Simulation summary

- Ba2O6SnTi (#225): revTPSS calculated minimum direct band gap 2.845 eV
- ordered Ga0.5Al0.5N (#123), -3% [001] uniaxial strain, lateral dimensions fixed: HSE06@PBE calculated minimum direct band gap 3.248 eV